{"formula": "TMS-functionalized α-cristobalite SiO₂(101) with 2.4 O-TMS and 2.4 OH per nm²", "case": "C atom (in CHF2; bonded to H and 2 F, and to C of the surface) of reacted CF2 (turned into CHF2 (with H from the slab, on C)), θ = 0.61 nm⁻²", "xc": "r2SCAN on r2SCAN+rVV10 geometries", "remark": "one of several forms of this termination; other products may be lower", "initial-state Bader charge of C (no core hole) [e]": 1.08, "C Bader charge (core-hole state, incl. hole charge) [e]": 0.17, "extra electrons in the adsorbate's Bader volumes with the core hole relative to the ground state (overestimate of charge transfer)": 0.63}
{"formula": "gas-phase reaction MoF2 → MoF + F", "xc": "PBE0-D3(BJ)", "reactant Mo-F distance to the leaving group [Å]": 1.871, "total Wiberg-Mayer bond order to the leaving ligand": 0.79, "relaxed force constant (1/compliance constant) of the scissile bond [N/m]": 399, "net Bader charge on the leaving group in the reactant [e]": -0.68, "electronic dissociation energy to unrelaxed fragments [kJ/mol]": 500}
{"formula": "transition state in the aqueous cleavage of the Ge-Ge bond of GeH(GeH3)(SiH3)-GeH3 (a cluster model of SiGe) by HF", "case": "3 further explicit waters, etchant at 1 mol/L, direct path with no adduct; at this point: Ge-F forms, Ge-Ge breaks and 4 H transfers", "xc": "ωB97M-V/SMD//B3LYP-D4", "Ge-Ge Wiberg bond order (bond to the leaving group)": 0.07, "partial charge on the central Ge from IAO population analysis [e]": 0.52, "net atomic charge of the leaving Ge from IAO population analysis [e]": -0.25, "bond order (Wiberg) of the nascent Ge–F bond": 0.52}
{"formula": "gas-phase negative ion formation via e⁻ + COF₂ → FCO + F⁻", "xc": "PBE0-D3(BJ)//ωB97X-D3(BJ)", "remark": "not checked against measurements", "reaction threshold energy from thermochemistry at 0 K [eV]": 1.94}
{"formula": "Ruddlesden-Popper Sr3Hf2O7", "case": "(001) film at 0% biaxial strain, space group Cmc21, the ideal Ruddlesden-Popper cell's axes a ≤ b", "xc": "LDA", "remark": "not checked against measurements", "average a-axis polar displacement of hafnium atoms [Å]": 0.015, "average polar shift of Hf in the b direction [Å]": 0.015, "mean Hf polar displacement along the c axis [Å]": 0.000, "ionic contribution to the polarization based on formal charges [μC cm⁻²]": 5.7}
{"formula": "AlClF₂(ads) → AlClF(ads) + F(ads) on IrAl(110) with mixed Al/Ir termination", "xc": "r2SCAN+rVV10//rev-vdW-DF2", "remark": "the same calculation in rev-vdW-DF2 missed its lab check", "activation barrier relative to the adsorbed reactant [eV]": 0.84, "apparent activation energy relative to the gas-phase reactant [eV]": -1.63}
{"formula": "cubic CdTe (cadmium telluride)", "sg": "F4̄3m", "case": "tensile loading in the [111] direction, uniaxial stress state", "xc": "r2SCAN", "tensile Cauchy stress σ at a strain of 15% [GPa]": 6.54, "tensile Cauchy stress σ at a strain of 15.7% [GPa]": 6.56, "tensile Cauchy stress σ at a strain of 16.2% [GPa]": 6.55, "tensile Cauchy stress σ at a strain of 16.9% [GPa]": 6.44, "tensile Cauchy stress σ at a strain of 17.5% [GPa]": 6.28}
{"formula": "dissociation of SiHN(C(CH₃)(NCH₃))(CH₃)* into SiN(C(CH₃)(NCH₃))(CH₃)* and H* on the Si-terminated (011) surface of MnP-type RhSi (axes b < a < c)", "xc": "r2SCAN+rVV10//rev-vdW-DF2", "remark": "the same calculation in rev-vdW-DF2 missed its lab check", "activation barrier relative to the adsorbed reactant [eV]": 0.41}
{"formula": "GaAs (gallium arsenide)", "case": "C interstitial defect, charge +1, spin 1/2, about C2v symmetry, nucleus: As with 4 Ga at 2.36 to 2.48 Å, 3.53 Å from the atom with the most spin, mean of 2 alike", "xc": "PBEsol on HSE06 geometries", "⁷⁵As nuclear quadrupole coupling constant [MHz]": 36.3, "atomic spin population (Voronoi partitioning) [electrons]": 0.026}
{"formula": "amorphous Si3N4 with 4.3 NH2 and 4.3 NH per nm²", "case": "reaction NH2* + CF3C2H4SH → C3H4F3S* + NH3, 1.16 nm² cell", "xc": "ωB97M-V//r2SCAN+rVV10", "remark": "r2SCAN+rVV10 missed its lab check on barriers; its edge-sharing tetrahedra may be unusually reactive; one patch of a glass that a learned potential made; the slab has a lower form", "activation energy from the adsorbed state [eV]": 0.95, "ETS relative to the separated reactants [eV]": 0.17}
{"formula": "amorphous InGaZnO4", "case": "O atom (bonded to 4 In; 2.89 Å from the defect) at an O vacancy holding one H (charge +1; as H on metal; the missing O was bonded to 1 In, 1 Ga and 1 Zn; nearest metals In at 1.9 Å, Ga at 2.3 Å, Zn at 2.4 Å, In at 2.8 Å and In at 3.4 Å)", "xc": "HSE06 on r2SCAN geometries", "remark": "such values missed their lab check; a learned potential made the glass", "¹⁷O quadrupolar coupling constant C_Q [MHz]": 3.71}
{"formula": "Si₃N₄/GaN (polar faces)", "case": "N atom (bonded to 2 Si at 1.77 to 1.80 Å and 1 Ga at 1.99 Å; 2.7 Å from the defect's centre; 1.3 Å into the amorphous Si3N4 from the interface at the Ga face (0001) of GaN) at an N vacancy (charge +1; 1.5 Å into the amorphous Si3N4 from the interface at the Ga face (0001) of GaN) in a stack", "xc": "HSE06", "remark": "one small model of the interface; a bond of the stack has broken", "ground-state IAO charge of N [e]": -1.03}
{"formula": "the reaction CH2OH* → CH2* + OH* on Si-terminated hexagonal MoSi2(10-11)", "xc": "harmonic transition-state theory on r2SCAN+rVV10//rev-vdW-DF2", "remark": "the same calculation in rev-vdW-DF2 missed its lab check on barriers", "log10 of the reverse rate coefficient in s⁻¹ per surface site at 300 °C, for unit coverages of the reacting species": -8.9}
{"formula": "Al_4 cluster on hydroxylated α-Al₂O₃(0001) with 15.3 bridging OH groups per nm²", "case": "putative global minimum, unreacted with the surface", "xc": "r2SCAN+rVV10", "remark": "this method missed its lab check; may include a change of the surface itself; rests on an intact structure that is metastable against reacting with the surface", "binding energy of one atom to the rest of the adsorbed cluster, relative to an isolated adatom (positive if bound) [eV]": 1.33}
{"formula": "tetragonal (P42/nmc) Hf0.5Zr0.5O2 with Sn on 37.5% of the cation sites", "case": "stress-free, one quasi-random Sn12Hf10Zr10O64 cell", "xc": "r2SCAN+rVV10", "remark": "the tetragonal cell is distorted, and is tetragonal only on average; the cell is held, and may deform if free", "Born effective charge Z* of Sn (average) [e]": 4.38, "Born effective charge Z* of Hf (average) [e]": 5.21, "Born effective charge Z* of Zr (average) [e]": 5.29, "Born effective charge Z* of O (average) [e]": -2.46}
{"formula": "splitting of surface-bound SiCl into adsorbed chlorine and silicon atoms on Cu(111)", "xc": "r2SCAN+rVV10//rev-vdW-DF2", "remark": "not checked against measurements", "reaction energy relative to isolated adsorbed species, without coadsorbate interactions [eV]": 0.13}
{"formula": "isolated slab with 5 metal-atom layers built from bulk P21/c ZrO₂ in the (1̄11) orientation", "case": "after adsorption of 6 H₂O per 44 Å² on each of the two surfaces", "xc": "r2SCAN+rVV10", "remark": "not checked against measurements; some molecules are loosely bound and turn easily; sensitive to the arrangement of H; the k-mesh can miss a band edge", "ionization energy averaged over both surfaces [eV]": 6.29, "EA (average of both surfaces) [eV]": 2.04, "computed bandgap (counting any surface states) [eV]": 4.25}
{"formula": "reaction of NH₃* with O* to form NH₂* and OH* on Si-terminated C49-TiSi₂(021) (cell with a < c < b)", "xc": "r2SCAN+rVV10//rev-vdW-DF2", "remark": "the same calculation in rev-vdW-DF2 missed its lab check", "transition-state energy relative to the separately adsorbed reactants [eV]": 0.13}
{"formula": "the gas-phase dissociative electron attachment e⁻ + MnH(CO)2 → MnH(CO)⁻ + CO", "xc": "ωB97M-V//ωB97X-D3(BJ)", "remark": "not checked against measurements; a ground state's spin is unsure; spin-contaminated", "reaction threshold energy from thermochemistry at 0 K [eV]": -0.15}
{"formula": "HfCp2Me2 adsorbed on hydroxylated monoclinic HfO2(-111), with 2.3 terminal OH and 2.3 bridging OH per nm²", "case": "adsorbed as the whole molecule, 0.76 per square nanometre", "xc": "rev-vdW-DF2//r2SCAN+rVV10", "remark": "not checked against measurements", "adsorption energy, negative when adsorption is favourable [eV]": -0.92}
{"formula": "5-layer stack of MoS2 in AbA CaC BcB CbC BaB stacking", "case": "stacking listed bottom to top, anions in uppercase", "xc": "r2SCAN+rVV10", "remark": "not checked against measurements", "vacuum-aligned CBM at K (top-side vacuum reference) [eV]": -4.442, "proportion of the conduction-band-edge state localised in layer 1 from the bottom [%]": 0.00, "proportion of the conduction-band-edge state localised in layer 2 from the bottom [%]": 0.00, "proportion of the conduction-band-edge state localised in layer 3 from the bottom [%]": 50, "proportion of the conduction-band-edge state localised in layer 4 from the bottom [%]": 50, "proportion of the conduction-band-edge state localised in layer 5 from the bottom [%]": 0.00}
{"formula": "dimerized silicon (100)-(2×1) whose dimers each carry one hydrogen atom and one NH₂ group, the latter always on the same side of the row", "case": "reaction N-H* + ZrCl4 → N-ZrCl3* + HCl (first ligand exchange), simulation cell of area 1.18 nm²", "xc": "HSE06-D3(BJ)//r2SCAN+rVV10", "remark": "its k-points omit Γ, so the gap may be too wide", "computed thin-slab band gap including surface states before the reaction [eV]": 1.96, "E_HOMO (slab, vs. vacuum, before reaction) [eV]": -4.84, "E_LUMO − E_vac of the slab before reaction [eV]": -2.87, "computed thin-slab band gap including surface states after the reaction and removal of any gaseous product [eV]": 1.97, "top of the slab's occupied states referenced to vacuum after the step once any gaseous product has left [eV]": -5.98, "vacuum-referenced LUMO level of the slab after the step and desorption of any gaseous product [eV]": -4.02}
{"formula": "indium zinc oxide (amorphous, 1 In per 3 Zn)", "case": "In atom (bonded to 6 O; 2.62 Å from the defect) at interstitial H (charge +1; as a hydroxyl; nearest metals Zn at 2.3 Å, Zn at 2.3 Å, Zn at 2.5 Å, Zn at 2.5 Å and In at 2.6 Å)", "xc": "HSE06 on r2SCAN geometries", "remark": "such values missed their lab check, which had only other elements; a learned potential made the glass", "¹¹⁵In nuclear quadrupole coupling constant (C_Q) [MHz]": 142}
{"formula": "the reaction Mo(PF3)* → Mo* + PF3* on Mo(110)", "xc": "harmonic transition-state theory on RPBE//rev-vdW-DF2", "remark": "no saddle, as the path falls straight to the products", "decadic logarithm of the forward rate coefficient in s⁻¹ at 200 °C": 10.6, "decadic logarithm of the forward rate coefficient in s⁻¹ at 300 °C": 11.1, "decadic logarithm of the forward rate coefficient in s⁻¹ at 400 °C": 11.3, "log10 of the reverse rate coefficient in s⁻¹ per surface site at 300 °C, for unit coverages of the reacting species": 13.1}